Ga6AlSb7 (Imm2), at 3 GPa
functional: LAK
volume: 29 Å³ per atom

Rb3NiSn4 (Pmmn)
functional: GGA-PBE
formation energy: -0.2 eV per atom